Computed values

Within TASK, C49 TiSi2 (remark: not checked against measurements) is found to have a ballistic conductance per area (across the (111) plane) of 0.375 ×10¹⁵ S/m² and a ballistic conductance per area (mean over all planes) of 0.328 ×10¹⁵ S/m².
An O atom (bonded to 2 In and 2 Ga; 3.74 Å from the defect) at an O vacancy holding one H (charge +1; as H on metal; the missing O was bonded to 1 In, 1 Ga and 1 Zn; nearest metals Ga at 1.7 Å, Zn at 1.9 Å, In at 2.9 Å, Zn at 3.5 Å and Ga at 3.5 Å) in In-Ga-Zn oxide (amorphous, 1:2:1 metal atomic ratio) was studied in DFT (r2SCAN) (remark: not checked against measurements; a learned potential made the glass; includes a lasting rearrangement of the glass; without the cell's charged background, about 0.2 eV higher per unit of positive charge; with the core hole its sign may differ), where its initial-state O 1s binding-energy shift (relative to its element's mean in the defect-free film) equals 0.18 eV and its initial-state O 1s binding-energy shift (relative to the same atom without the defect) equals 0.18 eV.
hexagonal PdLaP in No. 194 (r2SCAN structure) was studied in r2SCAN + SOC + Boltzmann transport with a constant relaxation time (remark: the same calculation in r2SCAN missed its lab check on Hall coefficients for a constant mean free path; the mean Hall coefficient's sign depends on the scattering that is assumed; so anisotropic that a polycrystal's value can lie far from the mean), where its ordinary weak-field Hall coefficient at 295 K (negative if electron-like) (field along a) equals 31.1 ×10⁻¹⁰ m³/C, its ordinary weak-field Hall coefficient at 295 K (negative if electron-like) (field along c) equals 39.9 ×10⁻¹⁰ m³/C and its ordinary weak-field Hall coefficient at 295 K (negative if electron-like) (averaged over directions) equals 34.0 ×10⁻¹⁰ m³/C.
Within DFT (r2SCAN), a Σ17 (334)/[1-10] symmetrical tilt boundary in FCC Al is found to have a radius of the largest interstitial hole, to the nearest nucleus of 2.29 Å.